{"formula": "Li3Mg3Pd3Si2P", "sg": "Imm2", "xc": "r2SCAN", "volume per atom [Å^3/atom]": 14.2}
{"formula": "double perovskite La2NiRuO6", "xc": "r2SCAN", "formation energy with respect to competing phases [meV per atom]": -22}